Calculated properties

DFT-r2SCAN gives a Ga dangling bond (backed by three N) with added OH near the interface of Al2O3 on Al0.25Ga0.75N(0001) (0.8 Å into the Al0.25Ga0.75N from interface 1, the Ga face, (0001), of Al0.25Ga0.75N against Al2O3) (remark: one site in one model; the site was built around H, so may be tight; a lower structure may be missing; the passivant also bonds to other atoms; not checked against measurements) a free-radical OH binding energy (positive for binding), total charge 0 unchanged of 4.47 eV, a binding energy (positive if bound) relative to a free OH radical (Fermi level at the VBM of Al0.25Ga0.75N) of 2.16 eV, a binding energy (positive if bound) relative to a free OH radical (Fermi level at mid-gap of Al0.25Ga0.75N) of 3.61 eV and a binding energy (positive if bound) relative to a free OH radical (Fermi level at the CBM of Al0.25Ga0.75N) of 4.39 eV.